We ran r2SCAN on In1 Rh4 Sc2 Zn1 (P4/mmm, No. 123) and found that its reflectance (450 nm) is 43 %, its reflectance (550 nm) is 42 %, its reflectance (633 nm) is 58 % and its reflectance (650 nm) is 58 %.